{"compound": "polar orthorhombic (Pca21) HfO2 with Lu on 12.5% of the cation sites and Nb on 12.5% of the cation sites", "system": "zero external stress, random alloy modelled by one Hf24Lu4Nb4O64 SQS", "method": "r2SCAN+rVV10", "effective coordination number of Lu": 6.7, "mean bond length of Lu [Å]": 2.222, "effective coordination number of Hf": 6.7, "mean bond length of Hf [Å]": 2.131, "effective coordination number of Nb": 6.4, "mean bond length of Nb [Å]": 2.039}
{"compound": "SiH4 adsorption complex on an isolated two-dimensional MoS2 single layer", "system": "intact molecule, surface coverage 0.72 nm^-2", "method": "r2SCAN+rVV10", "shortest nonbonded distance from adsorbate Si to surface S [Å]": 3.46, "largest change in Si-H bond length on adsorption [Å]": 0.002}
{"compound": "hydroxylated monoclinic ZrO2(-111), with 4.5 bridging OH per nm²", "system": "O atom (in C2F3O2; bonded to C, and to Zr of the surface) of reacted CF3COOH (split into C2F3O2 (on Zr) and H (on O)), coverage 0.75 per nm²", "method": "PBEsol ΔSCF on r2SCAN+rVV10 geometries", "remark": "its lab check passed, but had no case like this; other products may be lower", "core-level O 1s binding energy (from the vacuum level of the adsorbate-free surface, calibrated to one measured line) [eV]": 537.09, "core-level O 1s binding-energy shift (relative to the substrate's own line) [eV]": 2.26}
{"compound": "HfZrO4", "space_group": "Pc", "system": "interstitial O next to interstitial O, polar orthorhombic phase, Hf and Zr in alternate (001) planes, charge +1, spin 1/2, about C1 symmetry, nucleus: O with 1 O at 1.43 Å, 1 Zr at 2.10 Å and 1 Hf at 2.13 Å, part of the defect, 2.58 Å from the atom with the most spin", "method": "HSE06", "remark": "this charge is never the stable one", "isotropic ¹⁷O hyperfine coupling a [MHz]": 0.09, "axial ¹⁷O hyperfine coupling b (A∥ = a + 2b) [MHz]": -3.29, "quadrupole coupling eQVzz/h of ¹⁷O [MHz]": -17.9, "field-gradient asymmetry η": 0.28, "net spin on the atom (in its Voronoi cell) [electrons]": 0.013, "net p spin on the atom (in its PAW sphere) [electrons]": 0.013}
{"compound": "Al2O3 on the cation-terminated In0.5Ga0.5As(001) surface", "system": "Ga atom (bonded to 3 As at 2.37 to 2.42 Å; 3.3 Å from the defect's centre; 3.9 Å into the In0.5Ga0.5As from the interface) at an As vacancy (charge +3; 1.9 Å into the In0.5Ga0.5As from the interface) in a stack", "method": "PBEsol ΔSCF on HSE06 geometries", "remark": "atoms' shifts narrowly missed their lab check; one small model of the interface; the alloy is an ordered stand-in; includes a wider rearrangement of the stack; a bond of the stack has broken", "core-level Ga 2p binding-energy shift (relative to the same atom without the defect) [eV]": 0.74, "initial-state part of the Ga 2p shift (relative to the same atom without the defect) [eV]": 0.88, "final-state (screening) part of the Ga 2p shift (relative to the same atom without the defect) [eV]": -0.14}
{"compound": "TiO2 glass", "system": "reaction Ti-O + H2O → Ti-OH + H-O of one molecule with one Ti-O bond, lowest obtained in a survey of bonds of the same type", "method": "PBE0-D3(BJ) on r2SCAN+rVV10 geometries", "remark": "the same calculation in r2SCAN+rVV10 missed its lab check on reaction energies; a learned potential made the glass; the search is unsure in glasses with a metal; the attacked bond doesn't fully break", "reaction energy (from the free gas and the empty glass, negative if favourable) [eV]": -0.76}
{"compound": "free pair of neutral lithium and strontium atoms", "system": "lowest electronic state found, relative to the separated-atom limit", "method": "scalar-relativistic ωB97M-V", "remark": "not checked against measurements", "interaction energy (0.35 Å apart) [eV]": 734.4, "interaction energy (0.4 Å apart) [eV]": 538.2, "interaction energy (0.45 Å apart) [eV]": 398.4, "interaction energy (0.5 Å apart) [eV]": 299.0, "interaction energy (0.6 Å apart) [eV]": 177.5, "interaction energy (0.7 Å apart) [eV]": 113.2}
{"compound": "alpha-cristobalite SiO2 (101) surface carrying 4.9 × 10¹⁴ single silanols/cm²", "system": "band of the torsion of OH bonded to Si (the higher in wavenumber of 2 such; one mode per cell) at the reacting site after the step O-Hf(C5H5)(NMe2)2* → O-HfH(C5H5)(NMe2)* + MeN=CH2 (earlier: HfCp(NMe2)3 binds at O-H and loses NMe2 as HNMe2), slab model with a cell area of 1.6 nm²", "method": "PBEsol", "remark": "such values missed their lab check in r2SCAN+rVV10; the product may have lower forms; less sure, as it couples to atoms that were held", "harmonic wavenumber [cm-1]": 583}
{"compound": "reaction SnCl(OH)3(g) → Sn(OH)3(g) + Cl(g)", "method": "r2SCAN-D4//ωB97X-D3(BJ)", "remark": "not checked against measurements", "bond dissociation energy at 0 K [eV]": 3.64}
{"compound": "gas-phase dissociative ionization e⁻ + Ni(CO)2(NMe3) → Ni(CO)2⁺ + NMe3 + 2 e⁻", "method": "ωB97M-V//ωB97X-D3(BJ)", "remark": "not checked against measurements; far from the other functionals; the double hybrid and the other functionals disagree", "thermochemical threshold energy at 0 K [eV]": 8.20}
{"compound": "amorphous Al2O3 with 7.2 OH per nm²", "system": "reaction [C2H3O2]* + Hf(NMe2)4 → NMe2* + [C2H3O2]Hf(NMe2)3* (Hf(NMe2)4 = tetrakis(dimethylamido)hafnium) at a full inhibitor layer of acetic acid (bound by AcOH + OH* → C2H3O2* + H2O; 5.4 per nm²), less one molecule per cell,, 1.11 nm² cell, gas at 10 Pa", "method": "transition-state theory on r2SCAN+rVV10", "remark": "not checked against measurements; one patch of a glass that a learned potential made; the reference layer relaxed to a lower form; the slab has a lower form; with estimated vibrations", "Arrhenius activation energy of the reaction from the adsorbed state (250 °C) [eV]": 1.79, "log10 of the prefactor of the reaction from the adsorbed state in s⁻¹ (250 °C)": 13.1, "log10 of the rate constant of the reaction from the adsorbed state in s⁻¹ (250 °C)": -4.1, "log10 of the forward rate per site in s⁻¹, ignoring the reverse reaction (250 °C)": -13.5}
{"compound": "reaction Ta(N(CH3)2)4(NH)* → Ta(N(CH3)2)4* + NH* on N-terminated ε-TaN(10-11)", "method": "harmonic transition-state theory on r2SCAN+rVV10//rev-vdW-DF2", "remark": "the same calculation in rev-vdW-DF2 missed its lab check on barriers; no saddle was found on the path", "log10 of the forward rate constant in s⁻¹ (200 °C)": 7.2, "log10 of the forward rate constant in s⁻¹ (300 °C)": 8.2, "log10 of the forward rate constant in s⁻¹ (400 °C)": 9.0, "log10 of the backward rate constant in s⁻¹ (300 °C, per site at unit coverages)": 6.2}
{"compound": "Cu2O(100) with 5.6 bridging OH/nm² (model of native copper oxide)", "system": "reaction O-H* + TiCl4 → O-TiCl3* + HCl, 1.43 nm² periodic slab model", "method": "rev-vdW-DF2//r2SCAN+rVV10", "remark": "r2SCAN+rVV10 missed its lab check on barriers; includes a rearrangement of the surface", "activation barrier (from the adsorbed state) [eV]": 0.52}
{"compound": "the reaction Al(C2H5)Cl2* → Al(C2H5)Cl* + Cl* on Al/Co-terminated CoAl(110)", "method": "r2SCAN+rVV10//rev-vdW-DF2", "remark": "the same calculation in rev-vdW-DF2 missed its lab check; the saddle is mainly another motion than the bond's breaking; the slab's lower magnetic state isn't used; the top lies below the separated reactants or products", "activation barrier from the adsorbed reactant [eV]": -0.03, "energy of the transition state relative to the gas-phase reactant [eV]": -2.02}
{"compound": "SiH3OC(CH3)(CHC(CH3)(O)) on the Co/Si termination of CoSi2(110)", "method": "detailed balance with unit sticking on optB88-vdW//rev-vdW-DF2", "remark": "the same calculation in rev-vdW-DF2 missed its lab check on binding energies; a lower, chelated state may have been missed; some starts fell apart, so it may be short-lived", "log10 of the desorption rate constant in s⁻¹ (200 °C)": -0.9, "log10 of the desorption rate constant in s⁻¹ (300 °C)": 2.6, "log10 of the desorption rate constant in s⁻¹ (400 °C)": 5.0}
{"compound": "amorphous multicomponent oxide with In, Ga and Zn cations in a mole ratio of 2:1:1", "system": "O atom (bonded to 2 In and 1 Ga; to 3 In and 1 Ga without the defect; 3.34 Å from the defect) at an O vacancy (charge 0; the missing O was bonded to 4 In; nearest metals In at 1.9 Å, In at 2.2 Å, In at 2.6 Å, In at 2.7 Å and Zn at 3.2 Å)", "method": "r2SCAN", "remark": "not checked against measurements; a learned potential made the glass; with the core hole its sign may differ", "initial-state O 1s binding-energy shift (relative to its element's mean in the defect-free film) [eV]": 0.04, "initial-state O 1s binding-energy shift (relative to the same atom without the defect) [eV]": -0.23}
{"compound": "3C-SiC", "space_group": "F-43m", "system": "Ge migration by the vacancy mechanism, path: the lowest for long-range travel, on Si's site, paired with a vacancy of Si, charge 0", "method": "PBEsol", "remark": "not checked against measurements", "lowest principal value of the saddle's elastic dipole less the ground state's orientation average (positive if it expands the crystal) [eV]": 1.6, "middle principal value of the saddle's elastic dipole less the ground state's orientation average (positive if it expands the crystal) [eV]": 11.7, "highest principal value of the saddle's elastic dipole less the ground state's orientation average (positive if it expands the crystal) [eV]": 29.5}
{"compound": "amorphous HfO2 with 6.7 OH per nm²", "system": "reaction Hf(NMe2)4 → HfC8H24N4(H)* (in which the surface's O-H bond parts, with what it took from the surface in brackets; Hf(NMe2)4 = tetrakis(dimethylamido)hafnium) at a full inhibitor layer of hexamethyldisilazane (bound by SiMe3(NHSiMe3) + H* → SiC3H9* + SiC3H11N; 2.5 per nm²), less one molecule per cell,, 1.19 nm² cell", "method": "optB88-vdW//r2SCAN+rVV10", "remark": "not checked against measurements; a product has no bond to the surface, and might desorb; one patch of a glass that a learned potential made", "reaction energy (from the separated reactants to the adsorbed products) [eV]": -1.35}
{"compound": "GaSb", "system": "substitutional Si on the Sb site", "method": "DD-RSH-CAM + a hydrogenic model with r2SCAN's band mass", "remark": "an unsure finite-size correction; spin-orbit coupling matters here, and is left out; this method missed its lab check", "transition level above valence band (0/-1) [eV]": 0.02, "transition level below conduction band (0/-1) [eV]": 1.00, "experiment": "GaSb (F-43m): defect level above the valence band 0.0094 eV (for Si, acceptor)"}
{"compound": "La-substituted polar orthorhombic ZrO2 with La on 6.25% of cation sites, having compensating vacancies on 1.56% and uncompensated vacancies on 1.56% of its O sites", "system": "fully relaxed, one Zr30La2O62 SQS, uniform switching through the tetragonal P4_2/nmc structure", "method": "LDA", "remark": "the same calculation in r2SCAN+rVV10 missed its lab check; an electronic state is unsure; real films switch at far lower fields", "intrinsic coercive field from the path's steepest slope (forward) [MV/cm]": 24.5, "intrinsic coercive field from the path's steepest slope (backward) [MV/cm]": 5.7}
{"compound": "gaseous ZrCl(OH)", "system": "name: chloro(hydroxo)zirconium", "method": "ωB97M-V//ωB97X-D3(BJ)", "remark": "a ground state's spin is unsure; not a one-electron transition, so may not be a spectrum's first strong band", "change in the cation's energy on relaxing from the neutral's geometry [eV]": -0.24}
{"compound": "Ti-site Mg in amorphous TiSi", "system": "averaged over sites", "method": "RPBE on r2SCAN geometries", "remark": "not checked against measurements; a learned potential made the glass; some hops differ from the host atom's; sites were chosen for an easy hop of the host's atom", "binding energy to a neighbouring Ti vacancy (positive if they attract) [eV]": 0.20, "activation energy of the vacancy hop relative to Ti's own (barrier difference less binding) [eV]": -0.68}
{"compound": "Al0.67Sc0.33N (wurtzite), Lu content 4.17% of cation sites", "system": "cell and ions relaxed to zero stress, one Al30Sc16Lu2N48 SQS cell, single ferroelectric domain", "method": "LDA", "remark": "the same calculation in r2SCAN+rVV10 missed its lab check", "piezoelectric constant d33 [pm/V]": 41.7, "piezoelectric constant d31 [pm/V]": -14.6, "piezoelectric constant d15 [pm/V]": -2.3, "piezoelectric constant d33,f of a clamped film (along c) [pm/V]": 17.53}
{"compound": "gas-phase proton-transfer reaction TiF4 + CH3OH → Ti(CH3O)F3 + HF", "method": "r2SCAN-D4//ωB97X-D3(BJ)", "remark": "the same calculation in ωB97M-V missed its lab check on activation energies; the saddle lies below the separated products", "activation enthalpy at 298 K (from separated reactants, singlet path) [kJ/mol]": 6.4}
{"compound": "interstitial O in a non-crystalline In-Ga-Zn mixed oxide (In:Ga:Zn = 2:1:3 by moles of metal)", "system": "at a site where it rests at charge 0 as a peroxide ion, with O bonded to Zn at 2.01 Å, Zn at 2.01 Å, Zn at 2.05 Å, and O bonded to Zn at 1.92 Å, In at 2.20 Å", "method": "HSE06", "remark": "a learned potential made the glass; not checked against measurements, and a related check on crystals missed; a single hole may be bound too weakly; one site in one model", "transition level below conduction band (0/-1) [eV]": 0.46, "transition level below conduction band (-1/-2) [eV]": 1.26, "transition level above valence band (0/-1) [eV]": 1.77, "transition level above valence band (-1/-2) [eV]": 0.97}
{"compound": "β-Si3N4(0001) surface with 6.0 NH2 and 6.0 NH groups per nm²", "system": "O atom (in C6O6W; bonded to C; 5.8 Å above the adsorbate-free surface's top heavy atom) of reacted W(CO)6 (turned into C6H2NO6W (with NH2 from the slab, on Si)), 0.67 nm⁻² coverage", "method": "r2SCAN+rVV10", "remark": "other products may be lower", "bond length O-C [Å]": 1.15}
{"compound": "AlN (wurtzite), Lu content 25% of cation sites", "system": "zero external stress, random alloy modelled by one Al36Lu12N48 SQS", "method": "r2SCAN", "remark": "the same calculation in r2SCAN+rVV10 missed its lab check", "electromechanical coupling kt² [%]": 12.4}
{"compound": "gas-phase reaction CoI2 + SiH4 → CoHI + SiH3I", "method": "PBE0-D3(BJ)", "remark": "not checked against measurements; the saddle lies below the separated products; spin-orbit coupling is treated only roughly; oxidative addition wasn't searched", "activation enthalpy at 298 K (one step, from separated reactants) [kJ/mol]": 67.4, "activation entropy at 298 K and 1 bar (one step, from separated reactants) [J/(mol K)]": -116}
{"compound": "ZnCl2", "space_group": "No. 137", "method": "rev-vdW-DF2", "remark": "has imaginary modes", "highest phonon frequency, without LO-TO splitting [cm-1]": 303, "zero-point energy [eV/atom]": 0.031, "vibrational entropy at 298 K per mole of formula units [J/(mol K)]": 110.1}
{"compound": "CH3NCCH adsorbed on the (100) facet of RuAl with Al as the terminating layer", "method": "rev-vdW-DF2", "net Bader charge on the adsorbate [e]": -2.31, "work function change on adsorption (one adsorbate per 1.07 nm²) [eV]": -0.07, "highest harmonic wavenumber of the adsorbate [cm-1]": 2997}
{"compound": "gaseous GeCl4(py)", "system": "name: tetrachloro(pyridine)germanium", "method": "PBE0-D3(BJ)//ωB97X-D3(BJ)", "remark": "not checked against measurements", "vertical ionization energy [eV]": 9.78, "vertical electron affinity [eV]": 0.77, "adiabatic electron affinity (the anion is in loosely held pieces) [eV]": 2.14, "anion vertical detachment energy (the anion is in loosely held pieces) [eV]": 3.87}
{"compound": "the reaction SiFI2* → SiFI* + I* on Si-terminated tetragonal MoSi2(112)", "method": "r2SCAN+rVV10//rev-vdW-DF2", "remark": "the same calculation in rev-vdW-DF2 missed its lab check", "activation barrier from the adsorbed reactant [eV]": 0.05}